Computed values

Calculations on neutral interstitial Si (Si_{i}) in tetragonal Si5C3 in I-42m, #121 (C-rich environment, 32 atoms per supercell) with r²SCAN+rVV10 yield a defect formation energy of 5.45 eV.
With DFT (LDA), we obtain for a neutral In-site vacancy (V_{In}) (site 2 of 2) in tetragonal BiIn2Au2Sb in P-4m2, #115 (vs. pure elements, 24 atoms/cell) a defect formation energy of 1.42 eV.
With DFT-HSE06, we obtain for a neutral Ni-on-Ir antisite in Ru4IrNiAl4 in P4mm (40-atom cell, from the pure elements) (remark: doubtful: it includes the strain energy of another functional's geometry) a defect formation energy of 0.53 eV.
Calculations on a neutral Cu vacancy in Cu4Hf3Sn4 in I-42m (33-atom cell, from the pure elements) with DFT-r2SCAN yield a defect formation energy of 1.32 eV.
With vdW-DF2, we obtain for a neutral O interstitial in HfZr4C5 in C2/m (30-atom cell, from the pure elements) (remark: doubtful: it includes the strain energy of another functional's geometry) a defect formation energy of 0.91 eV.
Calculations on a neutral C-site vacancy (V_{C}) (site 2 of 2) in monoclinic Nb2Zr4C3N3 in C2/m, #12 (vs. pure elements, 36 atoms/cell) with DFT-r2SCAN yield a defect formation energy of 1.91 eV.
With MACE-MPA-0 (machine-learned potential), we obtain for a neutral S-site vacancy (V_{S}) (next to 1 Ta and 2 W) in a sheet of SnW2TaS8 (vs. pure elements, 36 atoms/cell) a defect formation energy of 2.70 eV.
With DFT-HSE06, we obtain for a neutral Ga-on-Pd antisite in PdNi3Ga3Al in R3 (32-atom cell, from the pure elements) (remark: doubtful: it includes the strain energy of another functional's geometry) a defect formation energy of 1.47 eV.
With rVV10, we obtain for a neutral F-site vacancy (V_{F}) (site 5 of 6) in triclinic Rh2BaF12 in P-1, #2 (vs. pure elements, 30 atoms/cell) a defect formation energy of 2.73 eV.
Calculations on a neutral As vacancy (site 7 of 7) in InAl7As7Sb in Cm (48-atom cell, from the pure elements) with PET-OMat-S (machine-learned potential) yield a defect formation energy of 3.69 eV.
Calculations on a neutral Al-site vacancy (V_{Al}) (site 2 of 2) in monoclinic Al3Ru6NbTi2 in C2/m, #12 (vs. pure elements, 24 atoms/cell) with DFT-HSE06 (remark: doubtful: it includes the strain energy of another functional's geometry) yield a defect formation energy of 5.95 eV.
With DFT-PBEsol, we obtain for a neutral Cr-site vacancy (V_{Cr}) in tetragonal CrCu4Se4 in I-42m, #121 (vs. pure elements, 36 atoms/cell) a defect formation energy of 0.54 eV.
With DFT-r2SCAN, we obtain for a neutral Te-on-Si antisite (Te_{Si}) in rhombohedral Y8Si3PTe4 in R-3m, #166 (vs. pure elements, 32 atoms/cell) a defect formation energy of -1.36 eV.
With DFT-HSE06, we obtain for a neutral Ba interstitial in Ba5Al6 in P-6m2 (33-atom cell, Al-rich) (remark: doubtful: it includes the strain energy of another functional's geometry) a defect formation energy of 2.33 eV.
Calculations on a neutral Al vacancy (7-fold site) in Ca2Al3Si4 in P21 (36-atom cell, from the pure elements) with SevenNet-l3i5 (machine-learned potential) yield a defect formation energy of -0.04 eV.
Calculations on a neutral Si-on-Ti antisite in Ti2PdSi2 in P4/mbm (30-atom cell, from the pure elements) with DFT-r2SCAN yield a defect formation energy of 3.39 eV.